DFT results

* SiC (P6₃mc), Si-site W at the Si-core 30° partial (Shockley type, basal plane), 4H polytype, Burgers vector 1/3⟨1-100⟩, line along ⟨11-20⟩, glide plane (0001), core structure: glide set, with its core atoms paired along the line, one defect per 12.3 Å of line: r²SCAN (remark: this method missed its lab check in Si) dislocation binding energy of the defect with charge +1, positive if attractive 0.87 eV, dislocation binding energy of the defect with charge +2, positive if attractive 0.61 eV, dislocation binding energy of the defect with charge 0, positive if attractive 0.79 eV